[rev-vdW-DF2] clean GaN(0001)-2×2 with Ga adatoms, band of the symmetric stretch of H bonded to two Ga (mixed with the antisymmetric stretch of H bonded to two Ga; one mode per cell) at the reacting site after the step H2O(g) → OH* + H* (at an adatom and the nearest rest atom (bare Ga and bare Ga)), 1.0 nm² cell (remark: the product may have lower forms): ν̃_harm = 944 1/cm
[r2SCAN+rVV10] H-terminated Ge(110) (apart from the reaction site), band of the umbrella of GeH3 bonded to Ge (one mode per cell) at the reacting site before the step GeH3* → GeH* + H2(g) (at two bonded surface atoms (Ge-GeH3 and Ge-H)), 1.4 nm² cell: ν̃_harm = 771 1/cm, harmonic wavenumber with deuterium substituted for hydrogen = 554 1/cm
[r2SCAN] beta-gallium sesquioxide (C2/m, No. 12), H in an interstitial position adjacent to C incorporated on the O sublattice (H_i–C_O), charge +3, at a 3-fold site of O, C1 but nearly Cs symmetry, local vibrational mode: the 4th highest of 5 (remark: its lab check passed, but had no case like this): ν_harm = 966 1/cm, ω_harm (¹²C → ¹³C at the defect's C) = 942 1/cm
[rev-vdW-DF2] α-cristobalite SiO2(101) surface with 4.9 single silanol groups per nm², band of the bend of CH bonded to two C and Ru (mixed with the C-C stretch of CH bonded to two C and Ru; umbrella of CH3 bonded to C; the highest in wavenumber of 5 such; 2 modes per cell) at the reacting site after the step O-H* + Ru(EtCp)(dmpd) → O-Ru(EtCp)* + Hdmpd (dmpd = 2,4-dimethylpentadienyl), 1.6 nm² cell (remark: such values missed their lab check in r2SCAN+rVV10; the product may have lower forms): harmonic vibrational frequency (intensity-weighted average) = 1367 1/cm
[RPBE at r2SCAN's lattice] HfO2 (hafnium(IV) oxide) (Pca21, No. 29), H in an interstitial position adjacent to Al incorporated on the Hf sublattice (H_i–Al_Hf), charge -2, C1 symmetry, local vibrational mode: the 3rd highest of 3: ω_harm (96-site cell, 1 k-point) = 1085 1/cm
[rev-vdW-DF2] hydroxylated α-Al2O3(0001) slab bearing 15.3 bridging OH per square nanometer of surface, band of the Mo-F stretch of F bonded to Mo (mixed with the bend of OH bonded to two Al; the lower in wavenumber of 2 such; one mode per cell) at the reacting site after the step O-H* + MoF6 → O-MoF5* + HF, 1.4 nm² cell (remark: such values missed their lab check in r2SCAN+rVV10; the product may have lower forms; less sure, as it couples to atoms that were held): ν̃_harm = 556 1/cm
[HSE06 at r2SCAN's lattice] 4H-carborundum (P63mc, No. 186), H in an interstitial position adjacent to a missing Si atom (H_i–v_Si), 4H polytype, charge -2, C1 but nearly Cs symmetry, local vibrational mode: the highest of 3, mainly a stretch of C-H: ν_harm = 2971 1/cm
[rev-vdW-DF2] amorphous Ta2O5 with a surface OH density of 4.7 nm⁻², band of the O-H stretch of OH bonded to Ta (3 modes per cell), 1.3 nm² cell (remark: such values missed their lab check in r2SCAN+rVV10; one small patch, and a learned potential made the glass): harmonic vibrational frequency (intensity-weighted average) = 3711 1/cm
[rev-vdW-DF2] H-terminated Si(100)-(2×1) (one H per dimer atom), band of the rock of CH3 bonded to Al (the 3rd highest in wavenumber of 3 such; one mode per cell) at the reacting site after the step Si-H* + AlMe3 → Si-AlMe2* + CH4, 1.2 nm² cell (remark: the product may have lower forms): ν̃_harm = 535 1/cm
[r2SCAN] monoclinic zirconium(IV) oxide, interstitial O adjacent to H in an interstitial position (O_i–H_i), charge +1, at a 3-fold site of O, C1 symmetry, local vibrational mode: the 3rd highest of 3, a bend or wag of H across its bond to O: ν_harm = 895 1/cm
[RPBE at r2SCAN's lattice] beta-trisilicon tetranitride, O incorporated on the N sublattice adjacent to C incorporated on the Si sublattice (O_N–C_Si), charge -2, C1 symmetry, local vibrational mode: the 2nd highest of 2 found about its light atoms, in a phonon gap (remark: its lab check passed, but had no case like this; may lie within the host's longitudinal optical band): ν_harm = 755 1/cm
[PBEsol] bare Ru(0001), band of the skeletal bend at N bonded to two C and two Ru (mixed with the skeletal bend at Ru bonded to N and 9 Ru; the 3rd highest in wavenumber of 3 such; one mode per cell) at the reacting site before the step NMe2* + H* → HNMe2 (earlier: HNMe2 dissociates at a bond to H), 1.0 nm² cell (remark: such values missed their lab check in r2SCAN+rVV10): ν̃_harm = 305 1/cm